When Cu6 O4 Sr1 (Pbcn) is calculated with r2SCAN+U, the bulk modulus K is 62 GPa.
When spinel cadmium aluminate is calculated with DFT-r2SCAN, the volume per atom is 10.5 Å^3/atom.
We ran r2SCANh on Lu2Ge2O7 (Fdd2) and found that its calculated band gap Eg is 5.27 eV.
We ran DFT-HSE06 on LiTl2ZnScTe4 (R3m) and found that its calculated direct band gap is 1.34 eV.
We ran DFT-r2SCAN on the (110) surface of LiY2Au6 (I4/mmm) and found that its work function φ is 3.87 eV.
We ran DFT-r2SCAN on the (100) surface of GaAlTeO6 (P42nm) and found that its surface energy is 1.54 J m⁻².
We ran DFT-r2SCAN on the (10-11) surface of Cu2GaO4 (R-3m) and found that its surface energy is 0.55 J m⁻².
We ran DFT-r2SCAN on Co3 O8 Ti1 (Immm) and found that its G is 95 GPa and its Young's modulus of elasticity is 253 GPa.
We ran DFT-r2SCAN on Y2NiS (Cmcm) and found that its phonon-limited resistivity at 300 K along the most conductive direction (r2SCAN, with any spin-orbit correction) is 38.09 μΩ·cm.
We ran DFT-HSE06 on Au2 Ca1 O6 (P3̄1m) and found that its calculated band gap Eg is 2.69 eV.
When CuFeSe₂ (copper iron selenide) (P4̄2m) is calculated with DFT-r2SCAN, the bulk modulus K is 36 GPa.
When Br2 In1 K1 (Cmcm) is calculated with HSE06+D3, the volume per atom is 32.6 Å^3/atom.
When Ga1 N1 Nb2 (P6₃/mmc) is calculated with DFT-r2SCAN, the volume per atom is 14.0 Å^3/atom.
When the (105) surface plane of stannite copper zinc silicon sulfide is calculated with DFT-r2SCAN, the surface energy is 0.60 J m⁻².
We ran DFT-r2SCAN on AgCl (P63/mmc) and found that its calculated direct band gap is 1.84 eV. Experimentally, AgCl (phase not stated) has a smallest direct gap of 5.46 eV (4.2 K, exciton peak plus binding energy, optical absorption).
When the (113) surface plane of Hg1 Mg5 Si1 (P4/mmm) is calculated with DFT-r2SCAN, the work function φ is 3.72 eV.